Calculated properties

At the DFT (r2SCAN) level, the (113) surface of CaRh5P3 (Cmcm) shows a surface energy σ of 1.4 J m-2. According to DFT (r2SCAN), the (100) surface plane of cubic LiFe₃Ni₁₂ (Im3̄m, #229) has a surface energy σ of 2.5 J m-2. According to DFT (r2SCAN), the (011) surface plane of orthorhombic La₂Rh₅B₄ (Fmmm, #69) has a surface energy σ of 1.7 J m-2. According to r2SCAN+rVV10, the (312) surface of alpha-RbN3 (I4/mcm) has a surface energy σ of 0.3 J m-2. According to DFT (r2SCAN), the (021) surface plane of orthorhombic AgTe₅ (Cmcm, #63) has a surface energy σ of 0.2 J m-2. According to r2SCAN+rVV10, the (101) surface plane of tetragonal AgCuZnGeTe₄ (I4̄, #82) has a surface energy σ of 0.5 J m-2. At the DFT (r2SCAN) level, the (101̄2) surface plane of hexagonal ZrTi₂ (P6/mmm, #191) shows a surface energy σ of 1.9 J m-2. According to DFT (r2SCAN), the (101̄1) surface plane of trigonal Ti₃NbAl₂ (P3̄m1, #164) has a surface energy σ of 2.3 J m-2. According to DFT (r2SCAN), the (101̄0) surface plane of hexagonal manganese arsenide has a surface energy σ of 0.9 J m-2. At the r2SCAN+U level, the (100) surface of spinel ZnFe2O4 (Fd-3m) (remark: may be polar) shows a surface energy σ of 1.5 J m-2. According to DFT (r2SCAN), the (102) surface plane of tetragonal In₂SnSe (I4̄2d, #122) has a surface energy σ of 0.4 J m-2. According to DFT (r2SCAN), the (101) surface plane of monoclinic Rb₂Ba₂O₃ (C2/m, #12) has a surface energy σ of 0.3 J m-2. According to DFT (r2SCAN), the (0001) surface of Ti3Al (P63/mmc) has a surface energy σ of 2.2 J m-2. According to DFT (r2SCAN), the (110) surface plane of monoclinic MnFeGe₂ (P2₁, #4) has a surface energy σ of 0.9 J m-2. At the r2SCAN+rVV10 level, the (112̄0) surface plane of trigonal ordered CdTe₀.₈Se₀.₂ (P3m1, #156) shows a surface energy σ of 0.3 J m-2. At the DFT (r2SCAN) level, the (013) surface plane of orthorhombic ReCoBe (Imma, #74) shows a surface energy σ of 3.2 J m-2. At the DFT (r2SCAN) level, the (100) surface plane of orthorhombic CaLu₂O₄ (Pnma, #62) shows a surface energy σ of 1.2 J m-2. At the DFT (r2SCAN) level, the (101) surface plane of orthorhombic RbZnSn₃ (Cmcm, #63) shows a surface energy σ of 0.4 J m-2. At the DFT (r2SCAN) level, the (101) surface plane of tetragonal Li₂SrSiSe₄ (I4̄2m, #121) shows a surface energy σ of 0.5 J m-2. At the DFT (r2SCAN) level, the (112̄0) surface plane of hexagonal Ta₂AuAl₃ (P6₃/mmc, #194) shows a surface energy σ of 2.0 J m-2. At the DFT (r2SCAN) level, the (110) surface plane of tetragonal Ti₄Ni₄Si₇ (I4/mmm, #139) (no spin) shows a surface energy σ of 2.1 J m-2. According to DFT (r2SCAN), the (010) surface of MnGaB (Cmcm) has a surface energy σ of 0.9 J m-2. According to DFT (r2SCAN), the (001) surface plane of orthorhombic Cu₂SnTe₂S (Cmc2₁, #36) has a surface energy σ of 0.2 J m-2. At the r2SCAN+rVV10 level, the (20-1) surface of Cd2Pb2Sb3P (C2) (remark: perhaps lowered by a distortion) shows a surface energy σ of 0.5 J m-2.